First-principles data

With GGA-PBEsol, we obtain for the (010) surface of KCNS in Pbcm (16.4 Å film) an average nearest-neighbor distance of 1.719 Å, a slab thickness between the outermost nuclei of 15.26 Å and a minimum interatomic distance of 1.186 Å.